Simulation summary

When monoclinic BeCsSbSe$_3$ (space group P2$_1$/c, monoclinic) is calculated with r2SCAN+rVV10, the B$_0$ is 15 GPa.
We ran DFT-r2SCAN on orthorhombic NiPd$_2$Te$_2$ (space group Ibam, orthorhombic) and found that its B$_0$ is 97 GPa.
When NbPt5 (space group Cmmm) is calculated with DFT-r2SCAN, the B$_0$ is 262 GPa.
We ran r2SCAN+rVV10 on hexagonal C$_3$Hf$_4$Pd (space group P6$_3$/mmc, hexagonal) and found that its B$_0$ is 207 GPa.
We ran DFT-r2SCAN on tetragonal NdScSi (space group I4/mmm, tetragonal) and found that its B$_0$ is 72 GPa.
We ran DFT-r2SCAN on hexagonal Co$_2$Ga$_3$Ti$_3$ (space group P$\bar{6}$2m, hexagonal) and found that its B$_0$ is 145 GPa.
When AgS2 (space group Pa-3) is calculated with DFT-r2SCAN, the B$_0$ is 65 GPa.
When Mn6Ni16As7 (space group Fm-3m) is calculated with DFT-r2SCAN, the B$_0$ is 172 GPa.